Simulation summary

We ran transition-state theory on r2SCAN+rVV10 on the reaction O-H* + Hf(NMe2)4 → O-Hf(NMe2)3* + HNMe2 (Hf(NMe2)4 = tetrakis(dimethylamido)hafnium) at a full inhibitor layer of 1,3-diisopropylimidazol-2-ylidene (bound by IiPr + H* → C9H17N2*; 0.7 per nm²) on non-crystalline SiO$_2$ with 4.1 surface OH groups per square nanometer (1.45 nm² cell, gas at 10 Pa) (remark: not checked against measurements; one patch of a glass that a learned potential made; the slab has a lower form; with estimated vibrations) and found that its activation energy from the local Arrhenius slope for gaseous product desorption at 250 °C is 0.50 eV, its log10 of the prefactor of desorption of the gaseous product in s⁻¹ at 250 °C is 16.8 and its 250 °C desorption rate constant of the gaseous product, as log10(k/s⁻¹) is 12.0.